HSE06 run on (010) PdNiGe₂ surface (P2₁/m, #11), 3.5 Å film (remark: doubtful: it includes the strain energy of another functional's geometry) finished: surface formation energy = 1.24 J/m2
r2SCAN run on Zr5Cu2Al (I4/mmm), (100) surface, 6.4 Å film finished: surface formation energy = 1.71 J/m2
SevenNet-l3i5 (machine-learned potential) run on (001) Cs₂CaF₄ surface (I4/mmm, #139), 7.4 Å film finished: surface formation energy = 0.14 J/m2
r2SCAN run on (100) BaAuAl₂Ge surface (I4mm, #107), 11.1 Å film finished: surface formation energy = 0.85 J/m2
LDA run on (001) CrNi₂ surface (I4/mmm, #139), 21.3 Å film finished: surface formation energy = 3.04 J/m2
OFR2 run on MgV2O6 (C2/c), (001) surface, 8.1 Å film (remark: doubtful: it includes the strain energy of another functional's geometry) finished: surface formation energy = 0.92 J/m2
r2SCAN run on (100) CaMnRuSi₂ surface (I-4m2, #119), 4.0 Å film finished: surface formation energy = 1.62 J/m2
HSEsol run on KHO (P21/c), (010) surface, 9.8 Å film (remark: doubtful: it includes the strain energy of another functional's geometry) finished: surface formation energy = 0.39 J/m2
LDA run on (110) Mg₂RhAu surface (Fm-3m, #225), 8.9 Å film (remark: doubtful: it includes the strain energy of another functional's geometry) finished: surface formation energy = 1.38 J/m2
r²SCAN+SOC run on (10-10) La₃RhIn₃Sn₂ surface (P-62m, #189), 13.3 Å film (remark: doubtful: it includes the strain energy of another functional's geometry) finished: surface formation energy = 0.79 J/m2
LDA run on (001) NiAu₆Cu₅ surface (Immm, #71), 11.9 Å film (remark: doubtful: it includes the strain energy of another functional's geometry) finished: surface formation energy = 1.86 J/m2
PBEsol run on (100) Ta₅Mo₄ surface (I4/mmm, #139), 9.6 Å film finished: surface formation energy = 3.73 J/m2
PBEsol run on MoRhPt (I4mm), (110) surface, 7.7 Å film finished: surface formation energy = 2.92 J/m2
r²SCAN+rVV10 run on (001) BaNiGe surface (Cmce, #64), 15.4 Å film finished: surface formation energy = 1.26 J/m2
PET-MAD-S 1.6 (machine-learned potential) run on (110) HfPd₂In surface (P4/mmm, #123), 9.5 Å film finished: surface formation energy = 1.24 J/m2
r2SCAN run on VZrCN (R-3m), (11-20) surface, 4.6 Å film finished: surface formation energy = 2.74 J/m2
r2SCAN run on (001) barite-type strontium sulphate surface, 6.9 Å film finished: surface formation energy = 0.46 J/m2
LDA run on (001) VNiGe surface (P2₁/m, #11), 6.7 Å film (remark: doubtful: it includes the strain energy of another functional's geometry) finished: surface formation energy = 1.67 J/m2
SevenNet-0 (machine-learned potential) run on (10-10) Ta₆Nb surface (R-3, #148), 10.6 Å film finished: surface formation energy = 2.43 J/m2
PBEsol run on (110) Sn₃AsTe₂ surface (I4/mmm, #139), 9.1 Å film finished: surface formation energy = 0.29 J/m2
r2SCAN run on (10-10) Ta₄Nb₅ surface (P-3m1, #164), 4.0 Å film finished: surface formation energy = 2.64 J/m2
HSE06 run on (100) Sc₅GeTe₄ surface (I4/m, #87), 4.6 Å film (remark: doubtful: it includes the strain energy of another functional's geometry) finished: surface formation energy = 0.75 J/m2
PET-OMat-S (machine-learned potential) run on (010) Ti₂VSi₂Ge surface (Cmmm, #65), 6.4 Å film finished: surface formation energy = 0.97 J/m2
HSE06 run on (11-20) CaCu₂Al surface (R3m, #160), 6.3 Å film (remark: doubtful: it includes the strain energy of another functional's geometry) finished: surface formation energy = 1.05 J/m2
MACE-MPA-0 (machine-learned potential) run on (10-10) D019 WIr₃ surface (P6₃/mmc, #194), 19.0 Å film finished: surface formation energy = 2.94 J/m2
PET-OMat-S (machine-learned potential) run on (110) Zr₂CrZn surface (P4/mmm, #123), 9.2 Å film finished: surface formation energy = 1.55 J/m2
optB88-vdW run on (010) La₃GaSi surface (P2₁/m, #11), 9.7 Å film (remark: doubtful: it includes the strain energy of another functional's geometry) finished: surface formation energy = 1.01 J/m2
PET-OMAD-S (machine-learned potential) run on (11-20) Ca₅ZnPb₃ surface (P6₃/mcm, #193), 9.4 Å film finished: surface formation energy = 0.75 J/m2
r²SCAN+rVV10 run on (10-10) WCr₂ surface (P6₃/mmc, #194), 4.1 Å film finished: surface formation energy = 3.91 J/m2
r²SCAN+SOC run on Zr6PdTe2 (P-62m), (10-10) surface, 6.7 Å film (remark: doubtful: it includes the strain energy of another functional's geometry) finished: surface formation energy = 1.34 J/m2
r2SCAN run on (11-20) VMoC surface (P3m1, #156), 5.9 Å film finished: surface formation energy = 3.49 J/m2
r2SCAN run on (100) Rh₃Al surface (I4/mmm, #139), 5.7 Å film finished: surface formation energy = 2.44 J/m2